DFT results

rhombohedral Lu2CTe (space group R-3m, rhombohedral); GGA-PBEsol; mass per unit volume 10.24 g/cm³; D(EF) 0.18 per eV per atom
orthorhombic nickel iridium germanide NiIrGe (space group Pnma, orthorhombic), without spin polarization; r²SCAN; mass per unit volume 13.87 g/cm³; E_coh 5.42 eV atom⁻¹; D(EF) 0.60 per eV per atom
monoclinic Fe2O2F (space group C2/c, monoclinic); r²SCAN; mass per unit volume 4.99 g/cm³; energy relative to competing phases 30 meV per atom; E_coh 5.01 eV atom⁻¹
monoclinic PbGeS3 (space group P2_1/c, monoclinic); r²SCAN; mass per unit volume 4.80 g/cm³; energy relative to competing phases -13 meV per atom; E_coh 3.66 eV atom⁻¹; vs experimental value: density = 5.05 g/cm³ (monoclinic)
hexagonal lithium calcium germanide Li2CaGe (space group P6_3/mmc, hexagonal); r²SCAN; mass per unit volume 2.55 g/cm³; E_coh 2.64 eV atom⁻¹; D(EF) 0.26 per eV per atom
tetragonal tantalum nickel phosphide Ta4NiP (space group I422, tetragonal); r²SCAN; mass per unit volume 14.62 g/cm³; E_coh 7.27 eV atom⁻¹; D(EF) 0.50 per eV per atom
monoclinic palladium titanium fluoride PdTiF8 (space group C2, monoclinic); r²SCAN; mass per unit volume 4.05 g/cm³; energy relative to competing phases 11 meV per atom; E_coh 4.06 eV atom⁻¹
cubic intermetallic LiCoAl2 (space group Fm-3m, cubic); r²SCAN; mass per unit volume 4.05 g/cm³; E_coh 3.68 eV atom⁻¹; D(EF) 0.54 per eV per atom
monoclinic lead iron telluride PbFe3Te3 (space group P2_1/m, monoclinic); r²SCAN; mass per unit volume 7.71 g/cm³; E_coh 3.50 eV atom⁻¹; D(EF) 0.402 per eV per atom
MoCrCN (space group R3m); r²SCAN; mass per unit volume 7.55 g/cm³; energy relative to competing phases 123 meV per atom; E_coh 5.77 eV atom⁻¹; D(EF) 0.18 per eV per atom
CaSnN2 (space group I-42d); r²SCAN; mass per unit volume 4.91 g/cm³; energy relative to competing phases 48 meV per atom; E_coh 4.29 eV atom⁻¹
tetragonal Ni12P5; GGA-PBE; mass per unit volume 7.55 g/cm³; energy relative to competing phases -14 meV per atom; E_coh 4.87 eV atom⁻¹; D(EF) 0.61 per eV per atom; vs experimental value: density = 7.64 g/cm³ (X-ray)